Fe₆AlGe (P6̄m2), neutral missing Fe atom (site 1 of 2), 24-atom supercell / DFT-PBEsol / density of states within about 0.4 eV of the Fermi energy 0.873 states/eV per atom / near-E_F spin polarization -21.05 % / total spin magnetic moment of the cell 35.07 μB / maximum local spin moment 2.174 μB
Ca₂Au₃InAl₄ (P4̄m2), Hg substitutional on In, 1-in-4 replacement / OFR2 / density of states within about 0.4 eV of the Fermi energy 0.410 states/eV per atom
Sr₂Ir₃AgGa₄ (C222) / DFT-PBEsol / density of states within about 0.4 eV of the Fermi energy 0.467 states/eV per atom
MnAu2Al (P4/mmm), neutral Au vacancy, 32-atom cell / DFT (r2SCAN) (remark: not the ground state) / density of states within about 0.4 eV of the Fermi energy 0.389 states/eV per atom / near-E_F spin polarization -24.30 % / total spin magnetic moment of the cell 33.91 μB / maximum local spin moment 4.260 μB
Mg₆LaCu₂ (P4/mmm) / BLYP / density of states within about 0.4 eV of the Fermi energy 0.545 states/eV per atom
MoSi2-type Cr₂Al, vanadium substitutional on Al, 1-in-9 replacement / DFT-PBEsol / density of states within about 0.4 eV of the Fermi energy 0.775 states/eV per atom
Ti₃Rh₄Au (R3̄m), neutral missing Au atom, 32-atom supercell / DFT-PBEsol / density of states within about 0.4 eV of the Fermi energy 0.759 states/eV per atom
NaIrPb₂O₆ (R3), In substitutional on Pb (site 1 of 2), 1-in-6 replacement / DFT-PBEsol / density of states within about 0.4 eV of the Fermi energy 0.435 states/eV per atom
Pd₂₅Ge₉ (P3̄), Au substitutional on Pd (next to 3 Ge and 9 Pd), 1-in-25 replacement / DFT-PBEsol / density of states within about 0.4 eV of the Fermi energy 0.426 states/eV per atom
Ta₅CN₄ (P6̄m2) / N12 / density of states within about 0.4 eV of the Fermi energy 0.304 states/eV per atom / modulus of rigidity (Hill average) 244.7 GPa / Young's modulus E in the Hill approximation 598.2 GPa / second-order elastic constant C11 669.3 GPa / second-order elastic constant C12 217.5 GPa / second-order elastic constant C13 149.0 GPa
Ti₂Co₃Ni₄Al₅ (P4mm), Li substitutional on Ni (site 3 of 4), x_Li = 12.5% / vdW-DF / density of states within about 0.4 eV of the Fermi energy 0.675 states/eV per atom
La₂Pd₆B (R3̄m) / r2SCAN+D3(BJ) / density of states within about 0.4 eV of the Fermi energy 0.297 states/eV per atom
Co21Ga2B6 (Fm-3m), Fe substituting for Co (next to 2 B), 1 in 21 / HISS (remark: doubtful: the cells may be in different spin or electronic states, so their differences needn't come from the stated change) / density of states within about 0.4 eV of the Fermi energy 0.178 states/eV per atom / near-E_F spin polarization -10.08 % / total spin magnetic moment of the cell 36.87 μB / maximum local spin moment 3.280 μB
Ni2AgTe3 (P-3m1), I substituting for Te, 1 in 18 / DFT-PBEsol / density of states within about 0.4 eV of the Fermi energy 0.352 states/eV per atom
Ir₂Pt (I4/mmm), Ga substitutional on Pt, 1-in-9 replacement / hybrid DFT (HSE06) / density of states within about 0.4 eV of the Fermi energy 0.778 states/eV per atom
Ti₃Zn₃N (Fd3̄m), Zr substitutional on Ti, 1-in-12 replacement / DFT-PBEsol / density of states within about 0.4 eV of the Fermi energy 0.719 states/eV per atom
Mn₂Zn₅Ga (Pbam), Hg substitutional on Ga, 1-in-4 replacement / BEEF-vdW / density of states within about 0.4 eV of the Fermi energy 0.491 states/eV per atom / near-E_F spin polarization -18.49 % / total spin magnetic moment of the cell 20.35 μB / maximum local spin moment 2.816 μB
ZrMn₄In (F4̄3m), W substitutional on Zr, 1-in-4 replacement / DFT (r2SCAN) (remark: doubtful) / density of states within about 0.4 eV of the Fermi energy 0.974 states/eV per atom / near-E_F spin polarization -23.06 % / total spin magnetic moment of the cell 36 μB / maximum local spin moment 3.275 μB
TiTaGe (P31m) / hybrid DFT (HSE06) / density of states within about 0.4 eV of the Fermi energy 0.558 states/eV per atom
Zr₄SnSe₅Te₅ (P3m1) / TASK / density of states within about 0.4 eV of the Fermi energy 0.118 states/eV per atom
ZrTaMo₂S₈ (P6̄m2), Se substitutional on S (site 1 of 4), 1-in-32 replacement / MS0 / density of states within about 0.4 eV of the Fermi energy 0.263 states/eV per atom
Ta₃MoVSe₁₀ (R3m), neutral missing Se atom (site 2 of 10), 45-atom supercell / r2SCAN+rVV10 / density of states within about 0.4 eV of the Fermi energy 0.318 states/eV per atom / maximum local spin moment 1.753 μB
LaNi6Si4 (P-6m2), Ga substituting for Si (9-fold site), 1 in 12 / optB88-vdW / density of states within about 0.4 eV of the Fermi energy 0.563 states/eV per atom
YRuGa (P6̄m2) / HSE03 / density of states within about 0.4 eV of the Fermi energy 0.535 states/eV per atom